DFT results

[PBEsol] individual W atom on the (0001) surface of Zr (remark: functionals disagree on its spin): distance to the nearest Zr atom (at its lowest site) = 2.54 Å, height above the clean surface's outermost atom (at its lowest site) = 1.63 Å, magnitude of its Hirshfeld spin moment (at its lowest site) = 0.00 μB